Compound, Symmetry, System, Theory, Surface energy per unit area [J/m²]
ScNi2B2C, P4/mmm, "(111) surface, no spin", DFT-r2SCAN, 1.73
Bi2Pt3S2(100) surface, I2_13, -, DFT-r2SCAN, 0.65